ordered Sn0.6Ge0.1Si0.3 in R3m, (0001) biaxial strain, ε = -1.5% / PET-OMAD-S (machine-learned potential) / energy difference ΔE with respect to the unstrained lattice 3.746 meV atom⁻¹ / mean in-plane stress σ_∥ (positive = tensile) -1.417 GPa
CaSnC2O6 in R-3, (0001) biaxial strain, ε = +1.5% / DFT (r2SCAN) / energy difference ΔE with respect to the unstrained lattice 1.779 meV atom⁻¹ / mean in-plane stress σ_∥ (positive = tensile) 1.554 GPa
InMn2Rh3 in P4/mmm, uniaxial strain ∥ [001]: +1.6% / MACE-MPA-0 (machine-learned potential) / energy difference ΔE with respect to the unstrained lattice 1.297 meV atom⁻¹ / applied uniaxial stress (σ > 0 for tension) 1.682 GPa
IrRh5Al8 in P2/m, (001) biaxial strain, ε = +0.75% / PET-OMat-S (machine-learned potential) / energy difference ΔE with respect to the unstrained lattice 1.348 meV atom⁻¹ / mean in-plane stress σ_∥ (positive = tensile) 1.865 GPa
AgCd2GaSe4 in Cm, +2% biaxial strain in the (010) plane, other dimensions held / DFT (r2SCAN) / energy difference ΔE with respect to the unstrained lattice 6.740 meV atom⁻¹ / mean in-plane stress σ_∥ (positive = tensile) 2.090 GPa
Rb2MgCdF6 in Fm-3m, (001) biaxial strain, ε = -1% / DFT (r2SCAN) / energy difference ΔE with respect to the unstrained lattice 1.814 meV atom⁻¹ / mean in-plane stress σ_∥ (positive = tensile) -1.585 GPa
Zn3SSeTe in Imm2, uniaxial strain ∥ [010]: -1.5% / Stillinger-Weber (force field) / energy difference ΔE with respect to the unstrained lattice 1.815 meV atom⁻¹ / applied uniaxial stress (σ > 0 for tension) -1.630 GPa
BaSbAs in P21/m, uniaxial strain ∥ [001]: +0.5% / DFT-PBEsol / energy difference ΔE with respect to the unstrained lattice 0.101 meV atom⁻¹ / applied uniaxial stress (σ > 0 for tension) 0.229 GPa
Ag3AsO4 in R3c, +0.5% uniaxial strain along [11-20] / MACE-MPA-0 (machine-learned potential) / energy difference ΔE with respect to the unstrained lattice 0.035 meV atom⁻¹ / applied uniaxial stress (σ > 0 for tension) 0.152 GPa
Ba2CdSe2F2 in P-4m2, +2.4% [100]/[001] shear strain / PET-MAD-S 1.6 (machine-learned potential) / energy difference ΔE with respect to the unstrained lattice 1.434 meV atom⁻¹ / shear stress 0.757 GPa
CoPtSi in P4/nmm, -2.25% [001] uniaxial strain, lateral dimensions fixed / PET-OMat-S (machine-learned potential) / energy difference ΔE with respect to the unstrained lattice 8.013 meV atom⁻¹ / applied uniaxial stress (σ > 0 for tension) -9.209 GPa
Y2WMoGe2C in Cm, uniaxial strain ∥ [001]: +3% / DFT (r2SCAN) / energy difference ΔE with respect to the unstrained lattice 7.541 meV atom⁻¹ / applied uniaxial stress (σ > 0 for tension) 4.549 GPa